Calculated properties

1. Cu(111) on Y2SiO5(001) (X2 oxyorthosilicate structure): r2SCAN+rVV10 (remark: this method failed a lab check: a work of adhesion's change between two substrates) interface separation energy 0.910 J m⁻², W_adh (upper limit 2 × metal surface energy) 0.912 J m⁻², equilibrium contact angle 121 °
2. bct In(101) on top of full-Heusler Co2FeGa(111), lattice match 3: r2SCAN+rVV10 work of separation per unit area 2.96 J m⁻², d_min (film–substrate) 2.50 Å, contact potential V_c -0.133 eV
3. Bi(0001) on HfO2(100) (polar orthorhombic hafnia structure): r2SCAN+rVV10 (remark: this method failed a lab check: a work of adhesion's change between two substrates) interface separation energy 0.410 J m⁻², W_adh (upper limit 2 × metal surface energy) 0.407 J m⁻², equilibrium contact angle 72.0 °
4. RuAl(110) on KCl(110) (rock salt structure): r2SCAN+rVV10 (remark: this method failed a lab check: a work of adhesion's change between two substrates) interface separation energy 0.490 J m⁻², W_adh (upper limit 2 × metal surface energy) 0.495 J m⁻², equilibrium contact angle 145 °
5. Ia-3 Gd2O3(110) on I-42d CuAlSe2(110): r2SCAN+rVV10 work of separation per unit area 1.61 J m⁻², d_min (film–substrate) 1.75 Å, interface dipole potential step ΔV -3.03 eV
6. cubic Mo3Ge(100) on top of cubic BaS(100): r2SCAN+rVV10 (remark: this method failed a lab check: work of separation) work of separation per unit area 1.21 J m⁻²
7. cubic TiN(100) on top of monoclinic VS4(010): r2SCAN+rVV10 (remark: this method failed a lab check: work of separation) work of separation per unit area 0.534 J m⁻²
8. face-centered cubic Al(100) on top of orthorhombic SrBi2Ta2O9(100): r2SCAN+rVV10 (remark: this method failed a lab check: work of separation) work of separation per unit area 2.57 J m⁻²
9. matlockite-type PbBrF(001) on top of cubic GaAs(110): r2SCAN+rVV10 work of separation per unit area 0.176 J m⁻², d_min (film–substrate) 3.58 Å, interface dipole potential step ΔV -0.0110 eV
10. tetragonal MoO2(100) on top of cubic GaSb(110): r2SCAN+rVV10 (remark: this method failed a lab check: work of separation) work of separation per unit area 0.800 J m⁻²
11. bilayer BaSbSe2F: r2SCAN+rVV10 separation energy per unit area 0.335 J m⁻², shear stiffness 13.1 GPa/nm, van der Waals gap (nucleus to nucleus) 3.23 Å
12. tetragonal TiAl(101) on top of orthorhombic inverse perovskite Sr3SiO(100): r2SCAN+rVV10 (remark: this method failed a lab check: work of separation) work of separation per unit area 1.04 J m⁻²
13. monoclinic MoTe2(001) on top of TiSi2(111) (Fddd): r2SCAN+rVV10 work of separation per unit area 0.411 J m⁻², d_min (film–substrate) 2.89 Å, contact potential V_c 0.144 eV
14. tetragonal TiAl(110) on top of orthorhombic Sr2Ta2O7(010): r2SCAN+rVV10 (remark: this method failed a lab check: work of separation) work of separation per unit area 1.38 J m⁻²
15. NiAs-type RhTe(10-10) on top of cubic SiGe(110): r2SCAN+rVV10 (remark: this method failed a lab check: work of separation) work of separation per unit area 2.00 J m⁻²
16. trigonal ZrS2(0001) on top of cubic Si(110), lattice match 4: r2SCAN+rVV10 work of separation per unit area 0.643 J m⁻², d_min (film–substrate) 2.18 Å, interface dipole potential step ΔV 1.06 eV
17. Fd-3m Gd2Ti2O7(110) on Ama2 Sr2GeSe4(010): r2SCAN+rVV10 work of separation per unit area 0.908 J m⁻², d_min (film–substrate) 2.51 Å, interface dipole potential step ΔV -0.264 eV
18. rhombohedral RbSmO2(0001) on top of orthorhombic BaB2Se6(001): r2SCAN+rVV10 work of separation per unit area 0.225 J m⁻², d_min (film–substrate) 3.57 Å, interface dipole potential step ΔV -2.08 eV
19. P63/mmc Cd(10-11) on F-43m CdS(110): r2SCAN+rVV10 (remark: this method failed a lab check: work of separation) work of separation per unit area 0.675 J m⁻²
20. tetragonal ZnCN2(110) on top of tetragonal Ga2AsP(100) [zincblende (110)]: r2SCAN+rVV10 work of separation per unit area 0.544 J m⁻², d_min (film–substrate) 2.03 Å, interface dipole potential step ΔV 0.231 eV
21. P63/mmc MoSe2(0001) on Immm CsO(010): r2SCAN+rVV10 work of separation per unit area 0.386 J m⁻², d_min (film–substrate) 3.21 Å, interface dipole potential step ΔV 1.81 eV
22. tetragonal Ba2ZrO4(001) on top of L-Mg2NF(001), lattice match 2: r2SCAN+rVV10 work of separation per unit area 0.852 J m⁻², d_min (film–substrate) 2.09 Å, interface dipole potential step ΔV -2.11 eV
23. monoclinic BiO2(001) on top of monoclinic BiVO4(110), lattice match 2: r2SCAN+rVV10 work of separation per unit area 0.881 J m⁻², d_min (film–substrate) 2.13 Å, interface dipole potential step ΔV 0.724 eV
24. tetragonal FePt(100) on top of cubic La2Hf2O7(110): r2SCAN+rVV10 (remark: this method failed a lab check: work of separation) work of separation per unit area 1.02 J m⁻²